Calculated properties

With r²SCAN on r²SCAN+rVV10 geometries, we obtain for reacted NiCp2 (inserted into a surface Si-Si bond) on Si(100)-(2×1) with every dimer capped by one OH and one H, the OH groups aligned on one side of the row (surface concentration Γ = 0.85 nm⁻²) (remark: the surface is metastable, as it has a lower form; other products may be lower) a vacuum-level shift upon adsorption (vs. the adsorbate-free surface) of -0.12 eV.

With TASK on r²SCAN geometries, we obtain for GaAlAs2 (P-4m2) with Cd on 3.12% of the Al sites (3.4×10²⁰ cm⁻³) (ordered alloy, periodic array of neutral dopants, at the undoped r2SCAN lattice, no spin-orbit coupling) (remark: not checked against measurements) a rigid-band Fermi energy measured downward from the valence band edge of the dopant-free host at matched hole density of 0.126 eV and a density of states at the Fermi energy for a rigid-band model of the pristine host with equal hole density of 4.5e+21 per eV per cm³.

With r²SCAN+rVV10, we obtain for a surface In atom (bonded to 3 As, and to N of the adsorbate; 0.3 Å below the adsorbate-free surface's top heavy atom; one of 2 alike) beside the adsorbed product of the step N2H4 → NHNH2* + H* (N2H4 dissociates at a bond to H) on bare InAs(110) surface (surface concentration Γ = 0.64 nm⁻²) (remark: the product may have lower forms) a d_min(In–As) of 2.58 Å, a largest bond length d(In–As) of 2.83 Å and a distance from surface In to the bonded N atom of the adsorbate of 2.15 Å.

With B3LYP-D4/C-PCM with no outer waters, we obtain for aqueous [Pt(C3H4N2)(OH)4(H2O)] (octahedral, singlet, ligand bound by 1 ring N, protonated at ring N; ligand, in any protonation state: imidazole) a length of the O–H bond to the most positive H atom of 0.976 Å, a ZPE of 401.3 kJ/mol and a Pt coordination number of 6.